L21 TiCo2Al, mercury atom occupying an aluminum lattice site, 1 in 8
functional: r²SCAN
substitution energy: 2.8 eV

CsKIn2Pb2 (P4mm), strontium atom occupying a potassium lattice site, 1 in 4
functional: PET-OMAD-S (machine-learned potential)
substitution energy: -0.6 eV

Ni5Si, (010) thin film, about 11 Å thick, with Co for the outermost Ni
functional: GGA-PBEsol
net magnetic moment: 0.5 μB per atom

B4PAsSb2 (Pmm2), neutral native phosphorus interstitial, 64-atom cell
functional: r2SCAN+rVV10
remark: doubtful: the moment doesn't fit the electron count, so bands are partly filled on this k-mesh
net spin moment of the cell: 0.500 μB
largest spin moment on one atom: 0.049 μB

Mg2PtAg2Pd (Pm)
functional: HISS
density of states within about 0.4 eV of the Fermi level: 0.244 states/eV per atom

SrCa2PdAl3Ge2 (Amm2)
functional: LDA
density of states within about 0.4 eV of the Fermi level: 0.401 states/eV per atom
energy of mixing from Ca3PdAl3Ge2 and Sr3PdAl3Ge2 in the P-62m structure: 6.236 meV/atom

D019 MoCo3 (P63/mmc), tungsten atom occupying a cobalt lattice site, 1 in 18
functional: r2SCAN+rVV10
remark: doubtful: it includes the strain energy of another functional's geometry
substitution energy: 0.9 eV

Nb3Mo3SnGe (R3), neutral antisite germanium on the molybdenum sublattice, 32-atom cell
functional: r²SCAN
mean outward shift of the defect site's first shell of neighbours: 0.029 Å
largest shift of a host atom: 0.147 Å

Sr2Mg2Sb3 (P-1), neutral Sb vacancy (3-fold site), 28-atom cell
functional: r2SCAN+rVV10
net spin moment of the cell: 1 μB
largest spin moment on one atom: 0.171 μB

Hf5Si3 (P-31m), Na substituting for Hf (8-fold site), 1 in 30
functional: r2SCAN+SOC
density of states within about 0.4 eV of the Fermi level: 0.486 states/eV per atom

titanium disulfide (I41/amd), indium atom occupying a titanium lattice site, 1 in 8
functional: PBEsol+DMFT
largest lasting moment of a d shell in the paramagnet: 0.051 μB
largest instantaneous moment of a d shell: 1.443 μB

ZnSnGe2O7 (C2), neutral O vacancy (site 1 of 4), 33-atom cell
functional: HSE
mean outward shift of the defect site's first shell of neighbours: -0.286 Å
largest shift of a host atom: 0.416 Å

Nb3Mo4 (R3m), neutral niobium-site vacancy (site 2 of 3), 28-atom cell, Mo-rich
functional: MS-B86bl
remark: doubtful: it includes the strain energy of another functional's geometry
formation energy: 3.5 eV

Zr5SnSb2 (C2/c), Zn substituting for Sn, 1 in 4
functional: N12
density of states within about 0.4 eV of the Fermi level: 0.792 states/eV per atom

TiAl5 (Cmmm), (100) surface, 7.9 Å film
functional: BEEF-vdW
remark: doubtful: it includes the strain energy of another functional's geometry
surface energy: 1.4 J/m²

ordered MnAl0.5Ga2.5 (C222)
functional: GGA-PBEsol
formation energy: -0.1 eV per atom